Simulation summary

When the (010) surface of Pt2GeSi (Pmc21) (6.1 Å film) is calculated with DFT (PBE), the work function Φ is 4.72 eV.
We ran EAM (force field) on the (0 0 1) face of AgAl5 (P2/m, No. 10) (20.8 Å thick) and found that its surface energy σ is 0.98 J m⁻².
We ran DFT (PBEsol) on the (0 0 1) face of nickel monophosphide (Pbca, No. 61) (8.9 Å thick) and found that its surface energy σ is 1.32 J m⁻².
We ran DFT-LDA on neutral V_Zn in ordered Mg0.5Zn0.5Se (P3m1, No. 156) (36-site supercell) (remark: doubtful: the moment doesn't fit the electron count, so bands are partly filled on this k-mesh) and found that its net μ_spin per cell is 1.499 μB and its maximum site-projected spin moment is 0.171 μB.